{"compound": "CuLaO3", "space_group": "#167", "method": "r2SCAN meta-GGA", "density of electronic states g(E) within roughly 0.2 eV on either side of the Fermi level [states/eV per atom]": 0.258}
{"compound": "InSbS4", "space_group": "Cmmm", "system": "at 4 GPa", "method": "DFT (PBEsol)", "remark": "doubtful", "density of electronic states g(E) within roughly 0.2 eV on either side of the Fermi level [states/eV per atom]": 0.178}
{"compound": "Ge5Sn", "space_group": "#119", "method": "DFT (PBEsol)", "remark": "doubtful", "density of electronic states g(E) within roughly 0.2 eV on either side of the Fermi level [states/eV per atom]": 0.045}
{"compound": "TiN", "space_group": "Fm-3m", "system": "on the lattice of ZrN", "method": "AM05", "density of electronic states g(E) within roughly 0.2 eV on either side of the Fermi level [states/eV per atom]": 0.576, "⟨vF⟩ [10⁵ m/s]": 5.543, "GH [GPa]": 87.09, "modulus of elasticity (Hill average) [GPa]": 196.8, "stiffness matrix element C11 [GPa]": 155.4, "stiffness matrix element C12 [GPa]": 55.26, "measured": "unstrained TiN (cubic, Fm-3m): shear modulus 192 GPa, Young's modulus 370 GPa"}
{"compound": "ZrHf2Se3Te3", "space_group": "#156", "system": "+0.5% biaxial strain in the (0001) plane", "method": "PBE+D3(BJ)", "density of electronic states g(E) within roughly 0.2 eV on either side of the Fermi level [states/eV per atom]": 0.223, "strain energy [meV per atom]": 0.393, "average in-plane stress (tensile positive) [GPa]": 0.529}
{"compound": "WMo", "space_group": "Cmme", "method": "DFT (PBE)", "density of electronic states g(E) within roughly 0.2 eV on either side of the Fermi level [states/eV per atom]": 0.553, "⟨vF⟩ [10⁵ m/s]": 7.197, "GH [GPa]": 134.4, "modulus of elasticity (Hill average) [GPa]": 348.0, "VRH Poisson's ratio": 0.294, "longitudinal sound velocity vl (polycrystalline) [km s⁻¹]": 5.636}
{"compound": "Al4CuNi3", "space_group": "#166", "method": "DFT (PBEsol)", "density of electronic states g(E) within roughly 0.2 eV on either side of the Fermi level [states/eV per atom]": 0.335}
{"compound": "Co3Ti3Ge2Si", "space_group": "#174", "system": "-2% biaxial strain in the (0001) plane", "method": "SCAN", "density of electronic states g(E) within roughly 0.2 eV on either side of the Fermi level [states/eV per atom]": 0.588}
{"compound": "Be5Sc", "space_group": "P6/mmm", "system": "-1% biaxial strain in the (0001) plane", "method": "RPBE", "density of electronic states g(E) within roughly 0.2 eV on either side of the Fermi level [states/eV per atom]": 0.277}
{"compound": "CuIr", "space_group": "#65", "method": "DFT (PBEsol)", "density of electronic states g(E) within roughly 0.2 eV on either side of the Fermi level [states/eV per atom]": 0.966, "⟨vF⟩ [10⁵ m/s]": 4.241}
{"compound": "PbLiN", "space_group": "#131", "system": "at 6 GPa", "method": "DFT (PBE)", "density of electronic states g(E) within roughly 0.2 eV on either side of the Fermi level [states/eV per atom]": 0.239}
{"compound": "Sn2NiCu4Ag", "space_group": "#6", "system": "+0.8% biaxial strain in the (010) plane", "method": "r2SCAN meta-GGA", "density of electronic states g(E) within roughly 0.2 eV on either side of the Fermi level [states/eV per atom]": 0.331, "strain energy [meV per atom]": 0.656, "average in-plane stress (tensile positive) [GPa]": 1.138}